With hybrid DFT (HSE06), we obtain for the Ge<sub>Zr</sub>–Ti<sub>Zr</sub> complex in monoclinic ZrO<sub>2</sub> (ground-state configuration in each charge state) (remark: not checked against measurements) a relaxation volume for q = -2, E<sub>F</sub> at the VBM of 3.8 Å^3, a relaxation volume (charge state -2, electron reservoir at the CBM) of 5.0 Å^3, a change in formation energy per unit tensile biaxial strain in the (001) plane for charge state -2 with the Fermi level at the valence band maximum of -82 meV/% and a rate of change of formation energy with axial tensile strain, stress applied along [100] only, charge -2, electron chemical potential at the valence band maximum of -100 meV/%. With ωB97M-V//r2SCAN+rVV10, we obtain for WCl<sub>5</sub> adsorbed on amorphous Al<sub>2</sub>O<sub>3</sub> with 7.2 F per nm² (coverage 0.90 × 10¹⁴ cm⁻², molecular state) (remark: not checked against measurements; partly dissociated, with a bond stretched by over 18%; one small patch, and a learned potential made the glass; the surface is metastable, as it has a lower form; a bond of the surface opens) an E<sub>ads</sub> (negative for stable adsorption) of -2.29 eV. With rev-vdW-DF2//r2SCAN+rVV10, we obtain for the reaction Ge* + 4 HCOOH(g) → Ge vacancy holding 4 H + Ge(HCOO)4(g) at a top Ge atom (originally bonded to 5 O) on bare r-GeO<sub>2</sub>(110) (r = rutile) (1.43 nm² surface cell) (remark: r2SCAN+rVV10 missed its lab check on which materials etch; sensitive to the slab's thickness) an overall ΔE per removed atom of -1.14 eV. Calculations on the Ga<sub>Al</sub>–S<sub>N</sub> complex in wurtzite AlN (P6<sub>3</sub>mc) (charge 0, spin 1/2, about Cs symmetry, nucleus: Al with 4 N at 1.87 to 1.90 Å, 4.93 Å from the atom with the most spin, mean of 2 alike) with hybrid DFT (HSE06) (remark: the isotropic part lacks core polarization) yield a ²⁷Al isotropic hyperfine coupling constant of 31.8 MHz and a b(²⁷Al) = (A<sub>∥</sub> − A<sub>iso</sub>)/2 of 1.28 MHz. With HSE06 (relaxed in HSE06), we obtain for H_O in a-InGeO (In:Ge = 5:1) (mean value over the sites) (remark: a learned potential made the glass; not checked against measurements; leaves out levels buried in the valence band, so may be too shallow; some of its traps are shallow in r2SCAN, and may ionise in a larger cell) an occupied Kohn–Sham defect level relative to the CBM, q = -1 of -0.76 eV. With r2SCAN on r2SCAN+rVV10 geometries, we obtain for the reaction Si-Si + CH3OH → Si-OCH3 + H-Si of one molecule with one Si-Si bond in hydrogenated amorphous silicon carbide (SiC:H) with 42% H (modelled as Si40C44H60) (at one 2.47 Å bond picked as typical, with the attacked Si bonded to 3 C and 1 Si, and the leaving Si to 3 C and 1 Si at angles of 94°, 119° and 126° to the bond) (remark: the same calculation in r2SCAN+rVV10 missed its lab check on reaction energies; the glass is a bond-switching model) a ΔE<sub>r</sub> with respect to the isolated gas molecule and the empty glass host (exothermic if < 0) of 1.12 eV. With r2SCAN on HSE06 geometries, we obtain for the As<sub>N</sub>–Zn<sub>Ga</sub> complex in wurtzite GaN (P6<sub>3</sub>mc) (charge 0, spin 1/2, about Cs symmetry, nucleus: Ga with 3 N at 1.92 to 1.94 Å and 1 As at 2.28 Å, 2.28 Å from the atom with the most spin, mean of 2 alike) (remark: the isotropic part lacks core polarization; in a test radical the isotropic part was over 25% off the all-electron value) an isotropic hyperfine parameter a(⁶⁹Ga) of -40.2 MHz and a Ga-69 dipolar hyperfine constant A<sub>dip</sub> (A∥ = A<sub>iso</sub> + 2A_dip) of 3.35 MHz. With r2SCAN with semicore states, we obtain for an O atom (bonded to 1 Ga and 2 Zn at 1.82 to 1.96 Å) in amorphous Ga-Zn oxide (Ga:Zn = 1:1) (defect-free, quenched sample 4) (remark: such values missed their lab check; a learned potential made the glass) a C_Q(¹⁷O) of 5.12 MHz.